DFT results

formula & symmetry & case & theory & near-Fermi-level density of states (DOS, window half-width ≈ 0.4 eV) [states/eV per atom] \\
\hline
NbAgIn2 & P4/mmm & Li substituting for Ag, 1 in 8 & N12 & 0.408 \\